First-principles data

r2SCAN+rVV10 gives Ba(N3)Cl (P21/m) a net magnetic moment μ of 0.00 μB per atom.

DFT-HSE06 predicts that Ba2TbNbO6 (I4/m) (remark: 4f levels left out) has a calculated band gap of 4.70 eV.

DFT-r2SCAN predicts that SrPtAl (Pnma) has an atomic volume of 22.7 Å³ per atom.

DFT-r2SCAN predicts that Lu2Th2O7 (Fd-3m) has an electronic dielectric permittivity εel (r2SCAN meta-GGA) of 4.37.

DFT-PBE predicts that Cr4GeS8 (F-43m) has a mass per unit volume of 3.75 g/cm^3, an energy relative to competing phases of 12 meV atom⁻¹, a cohesive energy of the solid of 4.07 eV/atom and a density of states at the Fermi level of 0.11 per eV per atom.

r2SCAN+U predicts that RbFe2F7 (P-62m) has a ΔHf of -2.39 eV/atom.

DFT-r2SCAN gives Sc(CN2)Cl (Cmmm) an atomic volume of 16.7 Å³ per atom.

DFT-PBE predicts that BaSc(BO3)(CO3) (R3c) has a mass per unit volume of 3.75 g/cm^3, an energy relative to competing phases of 13 meV atom⁻¹ and a cohesive energy of the solid of 6.52 eV/atom.